Computed values

Im-3m Li(111) on P63/mmc TaS2(0001); r²SCAN+rVV10; work of separation: 2.30 J/m²; shortest distance across: 2.18 Å; contact potential: -3.20 eV
hexagonal YSi₂(112̄0)/tetragonal Sr₄As₂O(001); r²SCAN+rVV10 with HSE06 band edges (remark: this method failed a lab check: a barrier's change between two metals on one substrate); electron barrier: 0.908 eV; hole barrier: 0.840 eV